Calculated properties

* RhIr2Pd (space group R-3m): r²SCAN Rh 4d projected DOS at the Fermi level (states/eV per Rh atom) 1.50, Ir 5d projected DOS at the Fermi level (states/eV per Ir atom) 1.10, Pd 4d projected DOS at the Fermi level (states/eV per Pd atom) 0.99
* PdSiP (space group No. 12): r²SCAN L* 70, a* value 0.00, CIE b* 4, C*ab 4
* NH4HF2 (space group Pmna): r2SCAN+rVV10 formation energy -1.18 eV/atom [experiment: formation enthalpy -191.9 kcal/mol (solid, single crystal, 298 K)]
* YCo₃Ga₂ (space group No. 191): r²SCAN K0 131 GPa